Simulation summary

r²SCAN run on an O vacancy near the interface of orthorhombic HfO2(100) on amorphous SiO2, 0.4 Å into the orthorhombic HfO2 from interface 2, at a site bonded to 2 Hf (remark: one site in one model; a metastable level in HSE06; the same calculation in HSE06 missed its lab check) finished: transition level above valence band of orthorhombic HfO2 (+2/+1) = 3.85 eV, transition level above valence band of orthorhombic HfO2 (+1/0) = 3.83 eV, transition level above valence band of orthorhombic HfO2 (0/-1) = 4.55 eV, transition level above valence band of orthorhombic HfO2 (-1/-2) = 4.36 eV